Formula	Case	Theory	Remark	Hirshfeld moment of Ti [μB]	Net spin moment [μB]
one Ti atom on free-standing graphene with a single C vacancy whose 3 rim atoms are replaced by N	where it lands	r2SCAN+rVV10	the spin state depends on the k-mesh	1.57	1.97